formula, space group, system, method, remark, result, lab value
"hexagonal BeO(10-10)/delafossite CuCrO2(1-102), fit 4", -, -, r2SCAN+rVV10 with HSE06 band edges, -, band offset VBM(BeO) − VBM(CuCrO2) -2.64 eV; band offset CBM(BeO) − CBM(CuCrO2) 3.69 eV, -
fcc Pt(110)/CaFe2O4-type SrIn2O4(001) stack, -, -, r2SCAN+rVV10, -, shortest nearest-neighbor distance across the interface 2.01 Å; interfacial dipole 1.19 eV, -
rhombohedral Bi(01-12)/tetragonal SnO2(110) Schottky contact, -, -, r2SCAN+rVV10 with HSE06 band edges, this method failed a lab check: a barrier's change between two metals on one substrate, n-type SBH -0.242 eV; p-type SBH 3.10 eV, -
hexagonal NbN(10-10)/fcc Cu(100) stack, -, -, r2SCAN+rVV10, -, ideal work of separation 2.02 J m-2; shortest nearest-neighbor distance across the interface 2.00 Å; contact potential V_c 0.894 eV, -
SiH/ZrS2 vdW heterojunction, -, -, HSE06 with r2SCAN's spin-orbit shift, "unreliable, as it has next to no gap", calculated band gap of ZrS2 1.98 eV; calculated band gap of SiH 2.91 eV, -
B5 Co1 Ta3, #190, -, r2SCAN, -, E_form -0.65 eV atom⁻¹, -
Al1 Ir4 Li2 Ta1, #123, -, PBEsol, -, bulk modulus K 222 GPa, -
Ir(001) in contact with ZrO2(100) (polar orthorhombic hafnia structure), -, -, r2SCAN+rVV10, -, interfacial distance 1.51 Å, -
cubic TiN(100)/hexagonal BN(0001) Schottky contact, -, -, r2SCAN+rVV10 with HSE06 band edges, this method failed a lab check: a barrier's change between two metals on one substrate, n-type SBH 1.40 eV; p-type SBH 4.12 eV, -
a-Si0.8Ti0.2O1.45N0.36/GaN stack, -, -, r2SCAN, a learned potential made the glass, dielectric layer mass density 2.45 g/cm^3; optical dielectric constant of the insulator 2.74, -
hexagonal Ru(10-10)/cubic HfPdSn(110) stack, -, -, r2SCAN+rVV10, -, shortest nearest-neighbor distance across the interface 2.47 Å; interfacial dipole 0.435 eV, -
Ca2HfGeO6, R3, -, HSE06, -, calculated min. direct gap 5.84 eV; calculated SOC-corrected band gap 5.68 eV, -
B2 Ca1 F8, #142, -, r2SCAN, -, rigidity modulus 18 GPa; modulus of elasticity 44 GPa, -
C1 Ta1 Ti1, #164, -, r2SCAN, -, total magnetic moment per atom 0.00 μB per atom, -
cubic SrF2(111)/orthorhombic BaI2(001), -, -, r2SCAN+rVV10 with HSE06 band edges, -, band offset VBM(SrF2) − VBM(BaI2) -4.27 eV; band offset CBM(SrF2) − CBM(BaI2) 0.900 eV, -
Nb1 O1 Zr3 (100), #221, -, r2SCAN, -, γ_surf 1.73 J m-2, -
tetragonal MoO2(101)/zinc-blende AlSb(110) stack, -, -, r2SCAN+rVV10, -, shortest nearest-neighbor distance across the interface 1.76 Å; interfacial dipole -1.06 eV, -
cubic KMgF3(110)/fluorite ThO2(110), -, -, r2SCAN+rVV10 with HSE06 band edges, -, band offset VBM(KMgF3) − VBM(ThO2) -3.06 eV; band offset CBM(KMgF3) − CBM(ThO2) 0.704 eV, -
"cubic RbBr(100)/tetragonal K2PtCl4(201), fit 2", -, -, r2SCAN+rVV10 with HSE06 band edges, -, band offset VBM(RbBr) − VBM(K2PtCl4) -0.232 eV; band offset CBM(RbBr) − CBM(K2PtCl4) 2.06 eV, -
Cmcm NiB(111) on Fm-3m CdF2(110), -, -, r2SCAN+rVV10, this method failed a lab check: work of separation, ideal work of separation 1.04 J m-2, -
trigonal MgBr2(0001)/cubic Rb2Se(111) stack, -, -, r2SCAN+rVV10, -, ideal work of separation 0.142 J m-2; shortest nearest-neighbor distance across the interface 3.45 Å; interfacial dipole 0.183 eV, -
cubic InSb(100)/rock-salt NaI(100) stack, -, -, r2SCAN+rVV10, -, ideal work of separation 0.395 J m-2; shortest nearest-neighbor distance across the interface 3.23 Å; interfacial dipole 0.746 eV, -
cubic SrF2(111)/α-ThSiO4(100), -, -, r2SCAN+rVV10 with HSE06 band edges, -, band offset VBM(SrF2) − VBM(ThSiO4) -1.27 eV; band offset CBM(SrF2) − CBM(ThSiO4) 0.997 eV, -
CsCl-type FeAl, -, ISPIN = 1, r2SCAN, -, E_form -0.07 eV atom⁻¹, "FeAl (B2, Pm-3m): formation enthalpy = -50 kJ/mol, or -0.26 eV/atom"
cubic InAs(110)/orthorhombic BiInO3(010), -, -, r2SCAN+rVV10 with HSE06 band edges, -, band offset VBM(InAs) − VBM(BiInO3) 1.78 eV; band offset CBM(InAs) − CBM(BiInO3) -1.77 eV, -
"cubic SrF2(110)/tetragonal LaCuOSe(100) stack, fit 2", -, -, r2SCAN+rVV10, -, ideal work of separation 0.859 J m-2; shortest nearest-neighbor distance across the interface 2.44 Å; interfacial dipole -0.680 eV, -
Cr(110)/PtTe2 monolayer junction, -, -, r2SCAN+rVV10 with HSE06 band edges, "the sheet didn't stay whole; this method failed a lab check: a barrier's change between two contacts, against spectra", n-type SBH 1.04 eV; p-type SBH -0.391 eV, -
cubic AlP(110)/hexagonal WSe2(0001), -, -, r2SCAN+rVV10 with HSE06 band edges, -, band offset VBM(AlP) − VBM(WSe2) -1.30 eV; band offset CBM(AlP) − CBM(WSe2) -0.451 eV, -
tetragonal Ti2N(110)/cubic CoGa(111) stack, -, -, r2SCAN+rVV10, -, ideal work of separation 5.29 J m-2; shortest nearest-neighbor distance across the interface 2.22 Å; contact potential V_c -1.11 eV, -
"body-centered tetragonal In(101)/hexagonal K3Sb(10-10) Schottky contact, fit 2", -, -, r2SCAN+rVV10 with HSE06 band edges, this method failed a lab check: a barrier's change between two metals on one substrate, n-type SBH -0.231 eV; p-type SBH 1.10 eV, -
rhombohedral Ga2O3(01-12)/cubic AlP(110), -, -, r2SCAN+rVV10 with HSE06 band edges, -, band offset VBM(Ga2O3) − VBM(AlP) -2.88 eV; band offset CBM(Ga2O3) − CBM(AlP) -0.509 eV, -
"cubic BaO(100)/cubic GaP(110), fit 2", -, -, r2SCAN+rVV10 with HSE06 band edges, -, band offset VBM(BaO) − VBM(GaP) -0.972 eV; band offset CBM(BaO) − CBM(GaP) 0.0422 eV, -